At the harmonic transition-state theory on RPBE//rev-vdW-DF2 level, the reaction Ru(CH3)Cp(CO)2* + O* → Ru(CH3)Cp(CO)* + CO2* on Ru(0001) precovered with 10.1 O per nm² (1.59 nm² cell) (remark: the barrier may be too high, as the path starts above the reactants' lowest state; the barrier may be too low, as DFT didn't follow the whole path; DFT didn't follow the whole path; may be too fast, as any rise to the separated fragments isn't counted) shows a log10(kf/s⁻¹) at 200 °C, per site at unit coverages of 5.0, a log10(kf/s⁻¹) at 300 °C, per site at unit coverages of 6.6 and a log10(kf/s⁻¹) at 400 °C, per site at unit coverages of 7.8. According to harmonic transition-state theory on RPBE//rev-vdW-DF2, the elementary step IrCl(CO)3* → IrCl(CO)2* + CO* on Ir(111) at an Cl precoverage of 6.8 nm⁻² (1.03 nm² cell) (remark: the layer rearranges into a higher form than its reference, and a lower one may exist; may be too fast, as any rise to the separated fragments isn't counted; the reactant is unbound in this method, so this means little) has a log10 of the forward rate constant in s⁻¹ at 200 °C of 7.5, a log10 of the forward rate constant in s⁻¹ at 300 °C of 8.4 and a log10 of the forward rate constant in s⁻¹ at 400 °C of 9.0. At the harmonic transition-state theory on RPBE//rev-vdW-DF2 level, the surface step HI* + Cl* → HCl* + I* on an Rh(111) slab carrying 6.0 preadsorbed Cl atoms per nm² (1.01 nm² cell) (remark: the barrier may be too low, as DFT didn't follow the whole path; DFT didn't follow the whole path) shows a log10(kf/s⁻¹) at 200 °C, per site at unit coverages of 4.4, a log10(kf/s⁻¹) at 300 °C, per site at unit coverages of 5.8, a log10(kf/s⁻¹) at 400 °C, per site at unit coverages of 6.7 and a log10(k_rev/s⁻¹) at 300 °C, per site at unit coverages of 0.6. According to harmonic transition-state theory on RPBE//rev-vdW-DF2, MoO2Br2* → MoOBr2* + O* on Mo(321) precovered with 5.4 Al/nm² (1.11 nm² cell) (remark: it may split as it lands; may be too fast, as any rise to the separated fragments isn't counted) has a log10 of the forward rate constant in s⁻¹ at 200 °C of 10.0, a log10 of the forward rate constant in s⁻¹ at 300 °C of 10.6 and a log10 of the forward rate constant in s⁻¹ at 400 °C of 11.0.